Computed values

Mo₅Ta₂W₅ (space group #12) was studied in r2SCAN, where its net spin moment equals 0.00 μB/atom.
Within r2SCAN, Rh2In (space group Pnma) is found to have a net spin moment of 0.00 μB/atom.